First-principles data

Crystal & Space group & Case & Method & Remark & E$_{vac}$ − E$_F$ [eV] & experiment \\
\hline
MnAl2Ge & - & (001) film, about 8 Å thick (on the ordered crystal's own axes) & HSE06 & doubtful & 4.2 & - \\
RuPdP(110) slab & #216 & 5.9 Å slab & GGA-PBEsol & - & 5.0 & - \\
HfTaSi & - & slab model of the (100) surface, film thickness ~11 Å, plane indexed on the ordered lattice, Mo replacing the outermost Ta atoms & BEEF-vdW & - & 4.4 & - \\
CoCr$_2$Te$_4$(001) slab & #12 & 11.6 Å slab & GGA-PBEsol & - & 4.6 & - \\
Sc$_4$Co(101) slab & #87 & 5.9 Å slab & LDA & - & 3.5 & - \\
Nb$_2$ZnAl$_3$(10-10) slab & #194 & 8.9 Å slab & r2SCAN+SOC & - & 4.2 & - \\
IrSn2 & - & (311) film, about 8 Å thick, with Pb for the outermost Sn & HISS & - & 4.4 & - \\
Mg$_2$Co$_3$Ga(10-10) slab & #194 & 12.6 Å slab & HSE06 & doubtful & 3.6 & - \\
Rh$_4$CuAl$_5$(110) slab & #123 & 8.4 Å slab & optB88-vdW & - & 4.7 & - \\
Sr$_2$Pd$_2$Ga(100) slab & #71 & 6.5 Å slab & GGA-PBEsol & - & 2.8 & - \\
TaMo$_{10}$(100) slab & #12 & 16.8 Å slab & GGA-PBEsol & - & 3.8 & - \\
Ti$_5$WZn$_2$(100) slab & #139 & 6.8 Å slab & r2SCAN+SOC & - & 4.4 & - \\
Fe$_4$Pt$_2$Pd$_3$(100) slab & #12 & 4.0 Å slab & GGA-PBEsol & - & 4.8 & - \\
Mn2IrAl & F-43m & (110) surface, 6.2 Å film & r²SCAN & - & 4.6 & - \\
Cu3Ge & Pm-3m & (311) surface, 6.6 Å film & r²SCAN & - & 4.6 & Cu3Ge (ε1 (orthorhombic), Pmmn): work function = 4.47 eV (film, epitaxial on c-plane sapphire, twinned, average over surface, KPFM) \\
HfTiNbN3 & P3m1 & (11-20) surface, 9.3 Å film & GGA-PBEsol & - & 3.3 & - \\